## baddeleyite (zirconia), Mg on the Zr site neighboring Cl on the O site, charge 0, spin 1/2, on the O site with 3 Zr at a mean 2.09 Å, about C1 symmetry, nucleus: Zr with 6 O at 2.05 to 2.25 Å and 1 Cl at 2.67 Å, 5.1 Å from the atom with the most spin
DFT-HSE06 results
remark: this charge is never the stable one; the isotropic part lacks core polarization
axial hyperfine parameter b of ⁹¹Zr (defined by A∥ = a + 2b): -1.75 MHz

## baddeleyite-type hafnium oxide, Zr on the Hf site neighboring Ta on the Hf site, charge -1, spin 1, about C1 symmetry, nucleus: Zr with 7 O at 2.06 to 2.29 Å, part of the defect, 3.33 Å from the atom with the most spin
r2SCAN on HSE06 geometries results
remark: hardly checked against measurements for such a metal; the isotropic part lacks core polarization; in a test radical the isotropic part was over 25% off the all-electron value
axial hyperfine parameter b of ⁹¹Zr (defined by A∥ = a + 2b): 1.06 MHz

## HfZrO4 [Pc], Ga on Hf's site next to Ta on Hf's site, polar orthorhombic phase, Hf and Zr in alternate (001) planes, charge +1, spin 1/2, about C1 symmetry, nucleus: Zr with 7 O at 2.01 to 2.35 Å, 2.35 Å from the atom with the most spin
DD-PBE0 on HSE06 geometries results
remark: a lower, rearranged state exists; the isotropic part lacks core polarization
axial hyperfine parameter b of ⁹¹Zr (defined by A∥ = a + 2b): -0.43 MHz

## α-alumina, Zr on the Al site neighboring C on the O site, charge 0, spin 1/2, about C1 symmetry, nucleus: Zr with 5 O at 2.00 to 2.18 Å and 1 C at 2.04 Å, part of the defect, 2.04 Å from the atom with the most spin
DD-PBE0 on HSE06 geometries results
remark: the isotropic part lacks core polarization
axial hyperfine parameter b of ⁹¹Zr (defined by A∥ = a + 2b): -23.7 MHz

## ZrSiO4 [I41/amd], vacancy of O next to a vacancy of Si, charge -3, spin 1/2, about Cs symmetry, nucleus: Zr with 7 O at 2.14 to 2.30 Å, with the most spin
DFT-HSE06 results
remark: hardly checked against measurements for such a metal; the orbital term is left out, and may be large; the isotropic part lacks core polarization
axial hyperfine parameter b of ⁹¹Zr (defined by A∥ = a + 2b): -20.2 MHz

## wurtzite aluminum nitride [P6$_3$mc, #186], Zr on the Al site neighboring Hf on the Al site, charge +1, spin 1/2, about C1 symmetry, nucleus: Zr with 4 N at 2.04 to 2.10 Å, part of the defect and with the most spin
r2SCAN on HSE06 geometries results
remark: hardly checked against measurements for such a metal; the orbital term is left out, and may be large; the isotropic part lacks core polarization; in a test radical the isotropic part was over 25% off the all-electron value
axial hyperfine parameter b of ⁹¹Zr (defined by A∥ = a + 2b): -27.0 MHz